Computed values

At the G0W0 with the Wannier-Mott model (from r2SCAN) level, InAl2As3 (Cc) (remark: with the binding by the Wannier-Mott model) shows a calculated optical band gap (G0W0-BSE) of 2.24 eV. According to G0W0 with the Bethe-Salpeter equation (from r2SCAN), Ga5O6N (C2/m) has a calculated optical band gap (G0W0-BSE) of 4.07 eV, a G0W0-BSE energy of the first direct exciton of 4.10 eV and a calculated exciton binding energy included in the optical gap of 0.21 eV. According to G0W0 with the Wannier-Mott model (from r2SCAN), Ag2CdSiTeS3 (Cm) (remark: estimated for the indirect exciton, with the direct one at 1.82 eV, and with the binding by the Wannier-Mott model) has a calculated optical band gap (G0W0-BSE) of 1.63 eV. At the G0W0 with the Bethe-Salpeter equation (from r2SCAN) level, Ge2ON2 (Cmc21) (remark: estimated for the indirect exciton, with the direct one at 4.95 eV) shows a calculated optical band gap (G0W0-BSE) of 4.74 eV. According to G0W0 with the Wannier-Mott model (from r2SCAN), Y7As3Se6 (C2/m) (remark: with the binding by the Wannier-Mott model) has a calculated optical band gap (G0W0-BSE) of 0.91 eV and a G0W0-BSE energy of the first direct exciton of 0.94 eV. At the G0W0 with the Bethe-Salpeter equation (from r2SCAN) level, Dy4O5Se (P-3m1) (remark: estimated for the indirect exciton, with the direct one at 3.87 eV; 4f levels left out) shows a calculated optical band gap (G0W0-BSE) of 3.79 eV. According to G0W0 with the Wannier-Mott model (from r2SCAN), Sn3GeO8 (Immm) (remark: with the binding by the Wannier-Mott model) has a calculated optical band gap (G0W0-BSE) of 3.18 eV and a G0W0-BSE energy of the first direct exciton of 3.18 eV. According to G0W0 with the Bethe-Salpeter equation (from r2SCAN), PbGe2O5 (P21/c) (remark: estimated for the indirect exciton, with the direct one at 4.99 eV) has a calculated optical band gap (G0W0-BSE) of 4.65 eV.